Computed values

## KHCl2 (C2/c)
GGA-PBEsol results
volume: 26.4 Å3/atom

## In₆PSb₅ (C222), shear strain of +2.25% between the [100] and [010] directions
GGA-PBEsol results
E_strained − E_unstrained: 1.398 meV atom⁻¹
shear stress: 0.626 GPa

## Sr2PtO4 (Cmmm)
rMS-RPBEl results
heat of formation: -1.73 eV per atom

## CeHS (P6₃/mmc)
r2SCAN meta-GGA results
volume: 17.3 Å3/atom

## SrHfPt2 (P4/mmm)
DFT-LDA results
volume: 20.0 Å3/atom

## Fr₂H₆K₃Rb (Cm)
DD-PBE0 results
calculated E_g^dir: 4.660 eV

## SrAgLaIn (P4mm), on the lattice of SrMgLaIn
HSE06 hybrid DFT results
calculated band-gap energy: 0.00 eV

## Cu3Au-type Ni₃Pt, under biaxial strain of +2% in the (110) plane
AM05 results
net magnetization: 0.58 μB per atom
observed: unstrained Ni3Pt (Cu3Au type, Pm-3m): saturation moment per atom = 0.415 μB (0 K, ordered state)

## HfTiW4 (F-43m)
MS1 results
DOS within ~0.4 eV of E_F: 0.464 states/eV per atom

## sudovikovite (PtSe₂)
OFR2 results
calculated band-gap energy: 0.00 eV
observed: PtSe2 (1T, P-3m1): band gap = 0.62 eV (film, bilayer, scanning tunneling spectroscopy)

## hexagonal SnTi₃
CHGNet 0.3.0 (machine-learned potential) results
remark: without LO-TO splitting
maximum zone-center phonon frequency (no LO-TO splitting): 216 cm⁻¹

## S (Cmme), P = 0.5 GPa
rVV10 results
wavenumber of the lowest-lying optical phonon at the Brillouin zone centre (negative if imaginary): 83.92 cm⁻¹

## GaInNa₂S₄ (I4̄)
SCAN0 results
calculated E_g^dir: 4.312 eV

## Ir3Ga2Al (P4/mmm), +1.5% biaxial strain in the (001) plane
TM results
E_strained − E_unstrained: 7.551 meV atom⁻¹
mean in-plane stress (negative in compression): 5.405 GPa

## NiPZr (P6̄m2)
GGA-PBEsol results
wavenumber of the lowest-lying optical phonon at the Brillouin zone centre (negative if imaginary): 143.7 cm⁻¹
ρ_ab (phonon-limited, 300 K): 38.23 μΩ-cm
phonon-limited resistivity along the c axis at room temperature: 40.34 μΩ-cm
electron-phonon coupling strength λ: 0.660
conduction-electron mean free path at room temperature: 3.553 nm

## Cd₂Mg₂S₅Zn (Imm2)
M06-SX results
calculated E_g^dir: 3.191 eV